compound  space group  system  functional  remark  result
ZnGaAlSe4  I-4  at 600 K  r2SCAN  -  upper cut-off frequency enclosing 50% of the integrated spectral thermal conductivity κ(ω) 42 cm-1; upper cut-off frequency enclosing 90% of the integrated spectral thermal conductivity κ(ω) 72 cm-1
CaTiF5  C2/c  -  r2SCAN+U and HSE06  -  optical dielectric constant 2.09; ionic permittivity 4.55; refractive index 1.44; Δn 0.025; sub-gap reflectivity R 0.033; electronic polarizability volume 6.64 Å³ per formula unit
AlSiCN  P3m1, #156  electron carriers  HSE06 + SOC  -  thermoelectric power (TEP) at 300 K with doping of 1e+18 per cubic centimetre -507 μV/K; thermoelectric power (TEP) at 300 K with doping of 1e+19 per cubic centimetre -318 μV/K; thermoelectric power (TEP) at 300 K with doping of 1e+20 per cubic centimetre -168 μV/K; thermoelectric power (TEP) at 300 K with doping of 1e+21 per cubic centimetre -54 μV/K
Ca2SiSe4  Ama2, #40  temp. 300 K  r2SCAN+rVV10  -  median mean free path Λ of thermal energy carriers 1.7 nm; median velocity of the phonons responsible for heat conduction 1.5 km/s; median τph (heat carriers) 1.4 ps
Zr6RuSb2  P-62m, #189  -  PBEsol + SOC  -  ħω_ph at 50% of cumulative ρ(77 K) 11 meV
PdPtF6  R-3, #148  temp. 300 K  r2SCAN  -  a-axis phonon thermal conductivity κph 8.1 W/m·K; κph ∥ b 8.1 W/m·K; c-axis phonon thermal conductivity kph 12 W/m·K
PtZn3  I4/mmm, #139  -  r2SCAN  -  shortest Pt–Zn bond length 2.64 Å; minimum Zn–Zn interatomic distance 2.64 Å
KNaSnF6  Pna2_1, #33  -  r2SCAN  signs depend on the cell's orientation  piezoelectric stress coefficient e15 0.07 C/m2; piezoelectric stress coefficient e24 -0.01 C/m2; piezoelectric stress coefficient e31 0.18 C/m2; piezoelectric stress coefficient e32 0.01 C/m2; piezoelectric stress coefficient e33 0.06 C/m2
Ba2Cu2GaF12  P-1, #2  temp. 300 K  r2SCAN  -  median mean free path Λ of thermal energy carriers 12 nm; median velocity of the phonons responsible for heat conduction 2.2 km/s; median τph (heat carriers) 5.2 ps
Ba4Au2AsP  P2/m  -  r2SCAN+rVV10 and r2SCAN  -  average LO phonon energy 22 meV
HfCuSiAs  P4/nmm  -  r2SCAN  -  linear strain along a (%) per 1% increase in volume 0.27; per cent change in c-axis length for a unit-cell volume change of 1 per cent 0.46
PbP7  P2_1/c, #14  electron carriers  HSE06 + SOC  -  thermoelectric power (TEP) at 900 K with doping of 1e+18 per cubic centimetre -667 μV/K; thermoelectric power (TEP) at 900 K with doping of 1e+19 per cubic centimetre -500 μV/K; thermoelectric power (TEP) at 900 K with doping of 1e+20 per cubic centimetre -305 μV/K; thermoelectric power (TEP) at 900 K with doping of 1e+21 per cubic centimetre -124 μV/K